Computed values

Formula	Case	Functional	Remark	Result
vacant O site with NH introduced, located close to where amorphous SiO₂ meets amorphous InGaZnO₄ in model 2	within non-crystalline InGaZnO₄, 0.5 Å from interface no. 1	hybrid DFT (HSE06)	one site in one model; the passivant doesn't stay bonded at the defect; includes a wider rearrangement of the stack; an unsure charge correction; this method missed its lab check	transition level above valence band of amorphous InGaZnO4 (+6/+5) 1.11 eV; transition level above valence band of amorphous InGaZnO4 (+5/0) 1.25 eV
complex of a Ga vacancy and added H near the a-HfO₂/a-InGaZnO₄ heterointerface	within non-crystalline InGaZnO₄, 1.0 Å from interface no. 1	hybrid DFT (HSE06)	one site in one model; includes a wider rearrangement of the stack; an unsure charge correction; its depth differs with its charge; this method missed its lab check	transition level above valence band of amorphous InGaZnO4 (+3/+1) 1.29 eV
N_O near the a-Al₂O₃/a-InGaZnO₄ interface	z = 2.7 Å into a-InGaZnO₄ (z = 0 at interface 2), bonding neighbors: 1 Ga, 2 In, 1 Zn	hybrid DFT (HSE06)	one site in one model; the glass itself may hold the carrier; the defect moves or rebonds away from this site; includes a wider rearrangement of the stack; not converged with the cell's size; an unsure charge correction; this method missed its lab check	transition level above valence band of amorphous InGaZnO4 (+4/-1) 2.10 eV; transition level below conduction band of amorphous InGaZnO4 (+4/-1) 0.52 eV; transition level above valence band of amorphous Al2O3 (+4/-1) 2.00 eV; transition level below conduction band of amorphous Al2O3 (+4/-1) 3.44 eV